compound & space group & system & method & electron band mass [m₀] & experimental value \\
\hline
zinc-blende InP & F-43m & -2.25% uniaxial strain along [001] & PBE+D3 & 0.05 & unstrained InP (F-43m): electron mass 0.075 m_e (300 K) \\